First-principles data

## Ca$_{2}$ScGaO [P4/mmm]
DFT (r2SCAN) results
electrons per atom (filled shells, O 2p): 5.2
band centre from the Fermi level (filled shells, O 2p): -5.78 eV

## Ti4Ta2Ge5 [Ibam]
DFT (r2SCAN) results
electrons per atom (filled shells, Ge 4p): 3.0
band centre from the Fermi level (filled shells, Ge 4p): -3.50 eV

## Y$_{5}$CuIn$_{4}$ [P4/mmm]
DFT (r2SCAN) results
electrons per atom (filled shells, Y 4d): 2.1
band centre from the Fermi level (filled shells, Y 4d): -1.95 eV
electrons per atom (filled shells, Cu 3d): 9.7
band centre from the Fermi level (filled shells, Cu 3d): -3.14 eV
electrons per atom (filled shells, In 5s): 1.2
band centre from the Fermi level (filled shells, In 5s): -5.83 eV

## Ni3MnSe8 [R-3m]
r²SCAN+rVV10 results
electrons per atom (filled shells, Ni 3d): 8.6
band centre from the Fermi level (filled shells, Ni 3d): -2.94 eV
electrons per atom (filled shells, Mn 3d): 5.3
band centre from the Fermi level (filled shells, Mn 3d): -3.53 eV
electrons per atom (filled shells, Se 4p): 4.4
band centre from the Fermi level (filled shells, Se 4p): -3.49 eV

## ScPdAuAl [F-43m]
DFT (r2SCAN) results
electrons per atom (filled shells, Al 3p): 2.5
band centre from the Fermi level (filled shells, Al 3p): -3.39 eV

## Ba$_{2}$SrNpS$_{6}$ [P2$_{1}$/c]
r²SCAN+rVV10 results
electrons per atom (filled shells, Ba 5p): 6.0
band centre from the valence band top (filled shells, Ba 5p): -11.85 eV
electrons per atom (filled shells, Np 6d): 2.8
electrons per atom (filled shells, Np 5f): 3.9
band centre from the valence band top (filled shells, Np 5f): -1.02 eV
electrons per atom (filled shells, S 3p): 4.9

## Tl$_{3}$Ce$_{2}$BiSe$_{6}$ [C2/m]
r²SCAN+rVV10 results
electrons per atom (filled shells, Tl 6s): 1.9
band centre from the valence band top (filled shells, Tl 6s): -5.21 eV
electrons per atom (filled shells, Tl 6p): 0.9
electrons per atom (filled shells, Ce 5d): 1.7
electrons per atom (filled shells, Ce 4f): 1.2
band centre from the valence band top (filled shells, Ce 4f): -0.22 eV

## Sr$_{3}$Tl$_{5}$ [Cmcm]
DFT (r2SCAN) results
electrons per atom (filled shells, Tl 6s): 1.6
band centre from the Fermi level (filled shells, Tl 6s): -6.32 eV
electrons per atom (filled shells, Tl 6p): 2.3
band centre from the Fermi level (filled shells, Tl 6p): -1.77 eV

## VO(PO4) [P4/n]
r²SCAN+rVV10 results
electrons per atom (filled shells, V 3d): 2.9
band centre from the valence band top (filled shells, V 3d): -4.19 eV
electrons per atom (filled shells, P 3p): 1.0
band centre from the valence band top (filled shells, P 3p): -5.58 eV
electrons per atom (filled shells, O 2p): 4.8
band centre from the valence band top (filled shells, O 2p): -3.26 eV

## RbSnH$_{3}$ [Pnma]
DFT (r2SCAN) results
electrons per atom (filled shells, H 1s): 1.2
band centre from the valence band top (filled shells, H 1s): -3.30 eV

## cerium cobalt boride (CeCo4B4) [P42/nmc]
DFT (r2SCAN) results
electrons per atom (filled shells, Ce 5d): 2.6
band centre from the Fermi level (filled shells, Ce 5d): -3.91 eV
electrons per atom (filled shells, Ce 4f): 1.0
band centre from the Fermi level (filled shells, Ce 4f): -1.41 eV
electrons per atom (filled shells, Co 3d): 7.8
band centre from the Fermi level (filled shells, Co 3d): -2.54 eV

## TlBrF [Pm]
r²SCAN+rVV10 results
electrons per atom (filled shells, F 2p): 5.6
band centre from the valence band top (filled shells, F 2p): -3.08 eV

## Mg$_{5}$Rh$_{4}$Pd [P4/mmm]
DFT (r2SCAN) results
electrons per atom (filled shells, Rh 4d): 8.9
band centre from the Fermi level (filled shells, Rh 4d): -1.74 eV
electrons per atom (filled shells, Pd 4d): 9.7
band centre from the Fermi level (filled shells, Pd 4d): -3.04 eV

## BaSbP [P21/m]
r²SCAN+rVV10 results
electrons per atom (filled shells, Ba 5p): 6.0
band centre from the Fermi level (filled shells, Ba 5p): -13.46 eV
electrons per atom (filled shells, Sb 5s): 1.8
band centre from the Fermi level (filled shells, Sb 5s): -8.86 eV
electrons per atom (filled shells, Sb 5p): 3.7
band centre from the Fermi level (filled shells, Sb 5p): -2.30 eV

## Zr3NbRu2 [P4/mmm]
DFT (r2SCAN) results
electrons per atom (filled shells, Zr 4d): 2.9
band centre from the Fermi level (filled shells, Zr 4d): -2.30 eV
electrons per atom (filled shells, Nb 4d): 4.3
band centre from the Fermi level (filled shells, Nb 4d): -1.50 eV
electrons per atom (filled shells, Ru 4d): 7.4
band centre from the Fermi level (filled shells, Ru 4d): -2.58 eV

## YZn$_{2}$Ga [P6$_{3}$/mmc]
DFT (r2SCAN) results
electrons per atom (filled shells, Ga 4p): 3.3
band centre from the Fermi level (filled shells, Ga 4p): -3.17 eV